DFT results

According to vdW-DF2, SiMe3(NMe2) adsorbed on bare tetragonal W2N(001), of the β-Mo2N type (molecularly adsorbed at 0.68 per nm²) (remark: the surface is metastable, as it has a lower form; at best metastable, as a reacted form is lower in r2SCAN+rVV10) has a shortest bond from adsorbate N to surface W of 2.58 Å.